Task: estimate the optB88-vdW on rev-vdW-DF2 geometries result for an ordered monolayer of the carboxylic acid C12H22O2 (R-COOH → RCOO* + H*, R = undec-10-enyl, H* on a surface anion) on bare monoclinic WO3(001) (3.69 molecules per nm², 2 per cell) (remark: this kind of calculation missed its lab check; such changes were mostly too negative; protons moved, so the layer isn't quite the equation's product).
Answer: WF shift vs. uncoated substrate (flat-band vacuum-level step) -1.54 eV

Task: estimate the optB88-vdW on rev-vdW-DF2 geometries result for an ordered monolayer of the amine C8H19N (R-NH2 → RNH2*, R = octyl) on pristine RuO₂(110) (molecules packed at 2.55 per nm², 1 to a cell) (remark: this kind of calculation missed its lab check; r2SCAN+rVV10's magnetism here may be an artefact; such changes were mostly too negative; noisy by about 0.05 eV; without spin, though the layer may be magnetic).
Answer: work-function modification Δϕ due to the coating -1.77 eV

Task: estimate the BEEF-vdW on rev-vdW-DF2 geometries result for an ordered monolayer of the phosphonic acid C12H27O3P (R-PO(OH)2 → RPO3H* + H*, R = dodecyl, H* on a surface anion) on pristine GaN(10-10) (molecules packed at 4.06 per nm², 2 to a cell) (remark: this kind of calculation missed its lab check; such changes were mostly too negative; protons moved, so the layer isn't quite the equation's product).
Answer: WF shift vs. uncoated substrate (flat-band vacuum-level step) 0.69 eV

Q: What does BEEF-vdW on rev-vdW-DF2 geometries give for an ordered monolayer of the alcohol C10H5F17O (R-OH → RO* + H*, R = 1H,1H,2H,2H-perfluorodecyl, H* on a surface anion) on bare tetragonal SrTiO3(001), SrO-ended (1.65 molecules per nm², 1 per cell) (remark: this kind of calculation missed its lab check; such changes were mostly too negative)?
A: The WF shift vs. uncoated substrate (flat-band vacuum-level step) is 0.42 eV.

Q: What does optB88-vdW on rev-vdW-DF2 geometries give for an ordered monolayer of the thiol C11H24S (R-SH → RS* + ½ H2, R = undecyl) on clean Al(111) (molecules packed at 4.15 per nm², 2 to a cell) (remark: this kind of calculation missed its lab check; such changes were mostly too negative; noisy by about 0.05 eV; a thicker slab binds a little more weakly)?
A: The work-function modification Δϕ due to the coating is -0.77 eV.

Q: What does rev-vdW-DF2 give for an ordered monolayer of the carboxylic acid C3H6O2 (R-COOH → RCOO* + ½ H2, R = ethyl) on bare RuAl(110) (3.99 molecules per nm², 1 per cell) (remark: this kind of calculation missed its lab check; r2SCAN+rVV10's magnetism here may be an artefact; such changes were mostly too negative)?
A: The work-function modification Δϕ due to the coating is -1.20 eV.

Task: estimate the BEEF-vdW on rev-vdW-DF2 geometries result for an ordered monolayer of the thiol C4H10S (R-SH → RS* + H*, R = butyl, H* on a surface anion) on bare MgO(100) (3.79 molecules per nm², 1 per cell) (remark: this kind of calculation missed its lab check; such changes were mostly too negative; protons moved, so the layer isn't quite the equation's product).
Answer: WF shift vs. uncoated substrate (flat-band vacuum-level step) -1.02 eV

Task: estimate the BEEF-vdW on rev-vdW-DF2 geometries result for an ordered monolayer of the carboxylic acid C7H6O2 (R-COOH → RCOO* + ½ H2, R = phenyl) on clean Ag(111) (molecules packed at 3.97 per nm², 2 to a cell) (remark: this kind of calculation missed its lab check; such changes were mostly too negative).
Answer: work-function modification Δϕ due to the coating -0.35 eV

Task: estimate the rev-vdW-DF2 result for an ordered monolayer of the amine C18H39N (R-NH2 → RNH2*, R = octadecyl) on uncovered (10-10) surface of hexagonal wurtzite-type ZnO (molecules packed at 2.98 per nm², 1 to a cell) (remark: this kind of calculation missed its lab check; such changes were mostly too negative).
Answer: WF shift vs. uncoated substrate (flat-band vacuum-level step) -2.04 eV

Q: What does rev-vdW-DF2 give for an ordered monolayer of the thiol C6HF5S (R-SH → RS* + ½ H2, R = pentafluorophenyl) on pristine TiN(100) (molecules packed at 2.8 per nm², 1 to a cell) (remark: this kind of calculation missed its lab check; such changes were mostly too negative)?
A: The work-function modification Δϕ due to the coating is 1.86 eV.

Task: estimate the rev-vdW-DF2 result for an ordered monolayer of the phosphonic acid C10H6F17O3P (R-PO(OH)2 → RPO3H* + ½ H2, R = 1H,1H,2H,2H-perfluorodecyl) on clean Ir(111) (molecules packed at 2.62 per nm², 1 to a cell) (remark: this kind of calculation missed its lab check; such changes were mostly too negative).
Answer: work-function modification Δϕ due to the coating -1.35 eV

Task: estimate the r²SCAN+rVV10 on rev-vdW-DF2 geometries result for an ordered monolayer of the alkyne C12H5F17 (Ge-H* + R-C≡CH → Ge-CH=CHR*, R = 1H,1H,2H,2H-perfluorodecyl) on Ge(111) surface whose outermost atoms are each bonded to one terminal H (molecules packed at 3.61 per nm², 2 to a cell) (remark: this kind of calculation missed its lab check; such changes were mostly too negative).
Answer: WF shift vs. uncoated substrate (flat-band vacuum-level step) 0.78 eV

Q: What does rev-vdW-DF2 give for an ordered monolayer of the alkyne C14H26 (R-C≡CH → RCC* + ½ H2, R = dodecyl) on clean Pt(111) (molecules packed at 4.28 per nm², 2 to a cell) (remark: this kind of calculation missed its lab check; such changes were mostly too negative)?
A: The work-function modification Δϕ due to the coating is -2.48 eV.

Q: What does BEEF-vdW on rev-vdW-DF2 geometries give for an ordered monolayer of the silanetriol C12H28O3Si (O-H* + R-Si(OH)3 → O-Si(OH)2R* + H2O, R = dodecyl) on hydroxylated monoclinic-phase HfO₂ (-111) bearing 2.3/nm² terminal OH and 2.3/nm² bridging OH (molecules packed at 4.58 per nm², 2 to a cell) (remark: this kind of calculation missed its lab check; such changes were mostly too negative; the silanes aren't cross-linked)?
A: The WF shift vs. uncoated substrate (flat-band vacuum-level step) is -0.03 eV.

Q: What does optB88-vdW on rev-vdW-DF2 geometries give for an ordered monolayer of the amine C12H27N (R-NH2 → RNH2*, R = dodecyl) on clean Pd(111) (molecules packed at 3.81 per nm², 1 to a cell) (remark: this kind of calculation missed its lab check; r2SCAN+rVV10's magnetism here may be an artefact; such changes were mostly too negative; noisy by about 0.05 eV)?
A: The work-function modification Δϕ due to the coating is -2.74 eV.

Task: estimate the BEEF-vdW on rev-vdW-DF2 geometries result for an ordered monolayer of the phosphonic acid C6H7O3P (R-PO(OH)2 → RPO3H* + ½ H2, R = phenyl) on bare θ-TaN(0001), Ta termination (molecules packed at 3.36 per nm², 1 to a cell) (remark: this kind of calculation missed its lab check; such changes were mostly too negative; a packing that reacted further is lower, so the layer may not last).
Answer: work-function modification Δϕ due to the coating -3.03 eV

Task: estimate the BEEF-vdW on rev-vdW-DF2 geometries result for an ordered monolayer of the amine C12H27N (R-NH2 → RNH2*, R = dodecyl) on pristine AlN(10-10) (molecules packed at 4.32 per nm², 2 to a cell) (remark: this kind of calculation missed its lab check; such changes were mostly too negative; protons moved, so the layer isn't quite the equation's product).
Answer: WF shift vs. uncoated substrate (flat-band vacuum-level step) -0.48 eV

Task: estimate the r²SCAN+rVV10 on rev-vdW-DF2 geometries result for an ordered monolayer of the thiol C11H25NS (R-SH → RS* + ½ H2, R = 11-aminoundecyl) on clean Cu(100) (molecules packed at 5.26 per nm², 2 to a cell) (remark: this kind of calculation missed its lab check; without the metal adatoms that real thiolates bind; such changes were mostly too negative).
Answer: work-function modification Δϕ due to the coating -2.51 eV

Task: estimate the optB88-vdW on rev-vdW-DF2 geometries result for an ordered monolayer of the phosphonic acid C11H25O4P (R-PO(OH)2 → RPO3H* + ½ H2, R = 11-hydroxyundecyl) on clean Au(111) (molecules packed at 3.92 per nm², 2 to a cell) (remark: this kind of calculation missed its lab check; such changes were mostly too negative; noisy by about 0.05 eV; without the herringbone reconstruction).
Answer: work-function modification Δϕ due to the coating 0.17 eV

Q: What does r²SCAN+rVV10 on rev-vdW-DF2 geometries give for an ordered monolayer of the thiol C11H24OS (R-SH → RS* + ½ H2, R = 11-hydroxyundecyl) on bare Ni(111) (4.81 molecules per nm², 1 per cell) (remark: this kind of calculation missed its lab check; such changes were mostly too negative)?
A: The work-function modification Δϕ due to the coating is -2.54 eV.

Q: What does rev-vdW-DF2 give for an ordered monolayer of the carboxylic acid C5H10O2 (R-COOH → RCOO* + H*, R = butyl, H* on a surface anion) on uncoated rutile-phase TiO₂(110) (molecules packed at 3.49 per nm², 2 to a cell) (remark: this kind of calculation missed its lab check; sensitive to the slab's thickness; such changes were mostly too negative; protons moved, so the layer isn't quite the equation's product)?
A: The WF shift vs. uncoated substrate (flat-band vacuum-level step) is -1.78 eV.

Task: estimate the optB88-vdW on rev-vdW-DF2 geometries result for an ordered monolayer of the carboxylic acid C7H6O2 (R-COOH → RCOO* + ½ H2, R = phenyl) on clean Rh(111) (molecules packed at 3.22 per nm², 1 to a cell) (remark: this kind of calculation missed its lab check; such changes were mostly too negative; noisy by about 0.05 eV).
Answer: work-function modification Δϕ due to the coating -1.54 eV

Task: estimate the r²SCAN+rVV10 on rev-vdW-DF2 geometries result for an ordered monolayer of the sulfonic acid C12H26O3S (R-SO3H → RSO3* + H*, R = dodecyl, H* on a surface anion) on pristine (0001) surface of hexagonal La₂O₃ (molecules packed at 4.99 per nm², 2 to a cell) (remark: this kind of calculation missed its lab check; such changes were mostly too negative; includes a rearrangement of the surface).
Answer: WF shift vs. uncoated substrate (flat-band vacuum-level step) -1.19 eV

Task: estimate the rev-vdW-DF2 result for an ordered monolayer of the carboxylic acid C11H5F17O2 (R-COOH → RCOO* + ½ H2, R = 1H,1H,2H,2H-perfluorodecyl) on bare WC(0001), ending in W (molecules packed at 2.73 per nm², 1 to a cell) (remark: this kind of calculation missed its lab check; such changes were mostly too negative; a carboxylate has bent over, and binds through its carbon too).
Answer: work-function modification Δϕ due to the coating -0.06 eV